First-principles data

* TaP (space group I4₁md), uniaxial [100] strain of -4.5%, laterally clamped: DFT-PBEsol nearest-neighbor distance averaged over all atoms 2.474 angstrom, shortest Ta–neighbor distance in the first coordination shell 2.470 angstrom, longest Ta–X distance (X = first-shell neighbor) 2.490 angstrom